Calculated properties

crystal & space group & method & result \\
\hline
AgAuF₅ & P1̄ & GW (G₀W₀@r2SCAN) & calculated band gap 2.1 eV \\
YRh₅P₂ & Immm & r2SCAN & ρλ product along the least favorable axis 17.2 ×10⁻¹⁶ Ω m² \\
NiRu₃Sb₈ & P2/m & r2SCAN & ρλ product along the least favorable axis 90.6 ×10⁻¹⁶ Ω m²; spin polarisation of the current 38 % \\
Rb₄Ac₃PuO₈ & R3̄m & r2SCAN+U & Bader partial charge averaged over Rb sites 0.80 e; Bader partial charge averaged over Ac sites 2.16 e; Bader partial charge averaged over Pu sites 2.03 e; Bader partial charge averaged over O sites -1.47 e \\